According to ωB97M-V//r2SCAN+rVV10, N$_{2}$O on the (101) surface of α-cristobalite SiO$_{2}$ carrying 4.9 Si–CH$_{3}$ groups per nm² (undissociated, 0.61 molecules/nm²) (remark: not checked against measurements; at best metastable, as a reacted form is lower in r2SCAN+rVV10) has an adsorption energy (negative if bound) of -0.25 eV.
At the HSE06-D3//r2SCAN+rVV10 level, N,N'-diisopropyl-N'',N''-dimethylguanidine adsorbed on hydroxylated α-Al2O3(0001), with 15.3 bridging OH per nm² (undissociated, 0.73 molecules/nm²) (remark: not checked against measurements) shows an adsorption energy (negative if bound) of -1.07 eV.